| formula | symmetry | system | functional | remark | result |
|---|---|---|---|---|---|
| Pd8CuAu2 | C2/m | - | DFT-r2SCAN | - | shear modulus 46 GPa; E-modulus 127 GPa |
| CaRh3 | C2/m | (11-1)-oriented surface | DFT-r2SCAN | - | surface energy σ 1.68 J/m² |
| ScIrO4 | P2_1/c | Al interstitial (Al_i) | DFT-r2SCAN | may include the filling of a band | interstitial aluminum binding energy 5.42 eV; insertion voltage V_ins (one Al atom added) 1.81 V |
| RbCd(NO3)Cl2 | P6_3/mmc | - | r²SCAN+rVV10 | - | magnetic moment per atom 0.00 μB/atom |